First-principles data

bare Si0.5Ge0.5(100), with buckled dimers (p(2×2)), one impact of a neutral 15 eV Ar atom, incident along the normal, aimed at a point 0.1 Å from the middle of the widest gap between the top atoms, on a line that passes 0.51 Å from Ge 2.9 Å below the top and 1.52 Å from Ge 4.3 Å below the top, slab at 0 K, depths below the host's highest atom, negative above it / r2SCAN molecular dynamics (remark: one trajectory, not a mean) / projectile–nearest-atom separation at 48.7 fs 1.90 Å / projectile–nearest-atom separation at 63.6 fs 2.37 Å / projectile–nearest-atom separation at 91.8 fs 2.51 Å / projectile–nearest-atom separation at 121.5 fs 2.87 Å / projectile–nearest-atom separation at 161 fs 3.38 Å / projectile–nearest-atom separation at 186.6 fs 4.01 Å
hydroxylated m-HfO2(-111) (2.3 terminal + 2.3 bridging OH nm⁻²), recoil ejection of OH from the surface, one run with OH recoiling as a unit at an initial 8.009 eV along the outward normal, bound to the surface by 2 O–Hf bonds, its O starting 1.22 Å below the uppermost atom, 1.31 nm² supercell at 0 K / r2SCAN molecular dynamics / sum of the sphere-projected local magnetic moments on the OH at 5.77 fs 0.00 μB / sum of the sphere-projected local magnetic moments on the OH at 12.19 fs 0.00 μB / sum of the sphere-projected local magnetic moments on the OH at 19.66 fs 0.00 μB / sum of the sphere-projected local magnetic moments on the OH at 28.43 fs 0.00 μB / sum of the sphere-projected local magnetic moments on the OH at 38.65 fs 0.36 μB / sum of the sphere-projected local magnetic moments on the OH at 50.05 fs 0.44 μB
clean m-ZrO2 (001) surface, etch step *Zr + *OH + HCl(g) → *Zr-Cl + H2O(g) (HCl turning OH into H2O; once the site has reacted with 1 HCl), cell area 1.07 nm² / rev-vdW-DF2//r2SCAN+rVV10 (remark: not checked against measurements; a lower path may exist; the reference surface relaxed to a lower form; the surface is metastable, as it has a lower form) / activation barrier from an intermediate 0.38 eV / E(TS) − E(separated reactants) -0.17 eV / energy barrier for the reverse reaction, starting from an intermediate 0.36 eV
4H-silicon carbide, silicon-site scandium complexed with silicon-site vanadium, 4H polytype, charge +1, spin 1/2, on the quasi-cubic site of Si and the quasi-cubic site of Si, about C1 symmetry, nucleus: Sc with 5 C at 2.08 to 2.94 Å, part of the defect, 2.17 Å from the atom with the most spin / PBEsol on HSE06 geometries (remark: not checked against measurements) / C_Q(⁴⁵Sc) -6.80 MHz